Calculated properties

formula; symmetry; functional; remark; formation energy [eV atom⁻¹]
Hf3ZrTi2Ag6 intermetallic; #35; PBEsol; -; -0.11
TiTaNi2Al2Si2; #25; optB86b-vdW; -; -0.33
europium indium iridium germanide EuIn2Ir4Ge4; #121; HSE06; doubtful: it includes the strain energy of another functional's geometry; -0.62
SrAu2SnSe4; I222; OFR2; doubtful: it includes the strain energy of another functional's geometry; -0.68
scandium telluride Sc2Te3; #11; MS1; doubtful: it includes the strain energy of another functional's geometry; -1.30
strontium silver telluride SrAg2Te2; #139; LDA; -; -0.68
TaNb3Mo; P-1; optPBE-vdW; doubtful: it includes the strain energy of another functional's geometry; -0.06
Nb2CoIr5 intermetallic; #139; r²SCAN; -; -0.55
potassium thallium selenide KTlSe2; #140; r²SCAN; -; -0.80
scandium sulfide Sc2S; #129; HSE06; doubtful: it includes the strain energy of another functional's geometry; -1.38
TaSn3S8; C2/m; optPBE-vdW; -; -0.65
TaIrCu2Ni2 intermetallic; #44; LDA; doubtful: it includes the strain energy of another functional's geometry; -0.22
AlAsSiS; #156; LDA; doubtful: it includes the strain energy of another functional's geometry; -0.49
AgBC4P2N2; #35; HSE06; -; 0.60
MnFeAl2 intermetallic; #63; HSE06; doubtful: it includes the strain energy of another functional's geometry; 0.02
RuCuAl2 intermetallic; #225; BEEF-vdW; doubtful: it includes the strain energy of another functional's geometry; -0.43